First-principles data

Calculations on Ti(C2H5)(CH3)Cl2 adsorbed on Al-terminated γ-TiAl(110) with rev-vdW-DF2 yield an adsorbate C–C bond length of 1.54 Å and a longest titanium-chlorine bond length in the adsorbate of 2.48 Å.
With rev-vdW-DF2, we obtain for Al(Me-amd)(CH3) adsorbed on Rh(111) (Me-amd: N,N'-dimethylacetamidinate) an adsorbate C–C bond length of 1.51 Å.